DFT results

At the DFT-LDA level, BiRbSTe [R3m, No. 160] shows a volume of 31.7 Å³/atom.
According to DFT (PBEsol), Pt₄Co [I4/mmm, No. 139] has a magnetic moment of 0.56 μB/atom.
According to PBEsol+DMFT, ZrRhAg2 [I4/mmm] has a computed band gap of 0.00 eV.
According to r2SCAN meta-GGA, NiPt₂Co [P4/mmm, No. 123] has a formation energy of -0.15 eV/atom.
According to HSEsol, RhCoIr₂Ba₂B₄ [C222, No. 21] has a bulk modulus of 109 GPa.
At the HSEsol level, Ga₄BAs₅ [I4̄m2, No. 119] (on the lattice of Ga4BP5) shows a computed band gap of 0.94 eV.
At the HSE06 hybrid DFT level, Ga₂V₅ZrN₂ [Amm2, No. 38] shows a formation energy of -0.77 eV/atom.
According to r2SCAN meta-GGA, NaAgLiSb [P63mc] (+0.5% biaxial strain in the (0001) plane) (remark: without LO-TO splitting) has a highest zone-center phonon of 321 cm-1.
According to r2SCAN meta-GGA, Sr3CdS4 [Pm-3m] has a formation energy of -1.99 eV/atom.
According to GFN1-xTB (tight binding), hcp Ru (-3% uniaxial strain along [11-20]) has an energy relative to the unstrained cell of 16.84 meV/atom and a uniaxial stress, positive in tension of -13.45 GPa.
At the vdW-DF-cx level, Al₄MgSr [P6/mmm, No. 191] shows a density of states within about 0.2 eV of the Fermi level of 0.493 states/eV per atom.
At the AM05 level, CuNb₂CS₂ [P3m1, No. 156] (at 5 GPa) shows a density of states within about 0.2 eV of the Fermi level of 0.276 states/eV per atom.